| compound | symmetry | system | functional | result |
|---|---|---|---|---|
| tritin tetroxide | P21/c | +3.6% (100) biaxial strain, out-of-plane dimension fixed | rVV10 | softest optical mode frequency at q = 0 (negative if unstable) 67.06 cm⁻¹ |
| Cd-Ti compound CdTi | P-6m2 | - | HSE12 | electronic density of states near the Fermi level (within about 0.2 eV) 0.392 states/eV per atom |
| GeSbSe3 | R-3 | - | optPBE-vdW | cell volume per atom 28 A^3/atom |
| ScMoN3 | Cmcm | - | GGA-PBEsol | cell volume per atom 12 A^3/atom |